second transition state in the aqueous cleavage of the In-O bond of In(OH)2(H2O)-OIn(OH)2(H2O) (a cluster model of In2O3) by HF2⁻ with NH4⁺, 3 further explicit waters, etchant at 1 mol/L, its parts already together, a path on which the metal first binds the new group; at this point: In-F forms | B3LYP-D4/C-PCM | interatomic distance r(In-O) for the bond to the departing group 2.127 angstrom | abs(ν_imag) 82 cm⁻¹ | length of the partially formed In-F bond 2.662 angstrom | ∠(forming bond, bond to LG) 69 degrees
reaction intermediate for In–O bond cleavage by Cl⁻ in In(OH)2(H2O)-OIn(OH)2(H2O) (In2O3 cluster model) in aqueous solution, 3 further explicit waters, etchant at 1 mol/L, a path on which the metal first binds the new group; at this point: with the bond whole and a new group other than water on the metal | B3LYP-D4/C-PCM | interatomic distance r(In-O) for the bond to the departing group 2.199 angstrom | In–Cl distance to the incoming group 2.555 angstrom | new bond–leaving group bond angle 176 degrees